Task: estimate the r²SCAN+rVV10 with HSE06 band edges result for P63/mmc TiSe(10-10) on P-3m1 HfSe2(0001) (remark: this method failed a lab check: a barrier's change between two metals on one substrate).
Answer: n-type barrier height 0.21 eV and p-type barrier height 0.78 eV

Task: estimate the r²SCAN result for Sb_Si at the NiSi₂(110)/Si(110) interface (sheet concentration of 1.59×10¹⁴ atoms/cm²) (remark: a nearly equal site gives another shift; an idealized interface; this method failed its lab check).
Answer: n-type Schottky barrier Φ_Bn 0.21 eV and Φ_Bp 0.57 eV